Calculated properties

r²SCAN predicts that Pd at the Σ13 (510)[001] symmetric tilt grain boundary in fcc Cu (substituting for Cu 3.5 Å from the boundary plane, one solute atom per 0.98 nm²) (remark: this method missed its lab check) has a ΔE_seg (bulk Cu substitutional reference, negative = exothermic segregation) of 0.00 eV.
r²SCAN gives Re impurity at the coincidence-matched Cu(111)/Ta(110) (bcc) heterointerface (solute coverage 1 atom per 0.78 nm², 14:10 coincidence cell, 10.2° rotation, Ta strained 3.1% and -2.7%) (remark: not checked against measurements; an idealized interface, with no sites tried inside the Ta) a solute segregation energy to the lowest-energy site from a substitutional site in bulk Cu (negative if bound) of -1.48 eV.
r²SCAN predicts that Mn at the Cu(111)/B1-TaN(111) CSL interface (Ta termination) (solute on an Cu site 1.2 Å from the interface, one per 0.72 nm², 13:9 cell match, 13.9° rotation, TaN strain -2.3% and -2.3%) (remark: not checked against measurements; an idealized interface, with no sites tried inside the TaN; the partner has distorted) has a ΔE_seg (bulk Cu substitutional reference, negative = exothermic segregation) of -0.08 eV.
r²SCAN gives Ir at the Cu(111)/TiN(111) coincidence interface with N-terminated TiN (most open Cu site substituted (one solute per 0.66 nm²), 4:3 commensurate cells, misorientation 30°, TiN strains -2.4% and -2.4%) (remark: not checked against measurements; an idealized interface, with no sites tried inside the TiN) a ΔE_seg (bulk Cu substitutional reference, negative = exothermic segregation) of 0.02 eV.